crystal & system & theory & remark & result \\
\hline
free-standing (111) slab of polar orthorhombic (Pca21) ZrO$_{2}$ with 5 cation layers & c as the polar axis, biaxial strain of -1.5%, OH⁻/H⁺ adsorbed on the positive/negative polar surfaces, 1 each per 44 Å² & r2SCAN+rVV10 & not checked against measurements; the bare film is only metastable & energy change from the bare film (per pair of charges put on the faces, taking up H2O, negative if favorable) -2.550 eV \\
freestanding (100)-oriented antipolar Pbca HfO$_{2}$ thin film with a thickness of 6 cation layers & Miller indices referred to a 10.0 × 5.2 × 5.0 Å cell, 2 NH$_{3}$ adsorbed per 26 Å² surface cell on each side & HSE06 on r2SCAN+rVV10 geometries & not checked against measurements; the bare film is only metastable & energy change from the bare film (per NH3 taken up, negative if favorable) -1.077 eV \\
a free-standing (011) film of 8 cation layers cut from polar orthorhombic (Pca21) Hf0.5Zr0.5O2 & polar axis c, Hf and Zr in alternate planes, with 4 H2O taken up on each face per 37 Å² cell & LDA on r2SCAN+rVV10 geometries & the same calculation in r2SCAN+rVV10 missed its lab check; includes the effect of the field from its faces' net charge; the bare film is only metastable & energy change from the bare film (per H2O taken up, negative if favorable) -1.590 eV \\
a free-standing (0001) film of 6 cation layers cut from wurtzite (P63mc) ZnO & 2×2 cell, with 4 × (Cl⁻ added on the positive face and H⁺ added on the negative face) per 36 Å² cell & LDA on r2SCAN+rVV10 geometries & not checked against measurements; includes the effect of the field from its faces' net charge; the bare film is only metastable & energy change from the bare film (per pair of charges put on the faces, taking up HCl, negative if favorable) -1.569 eV \\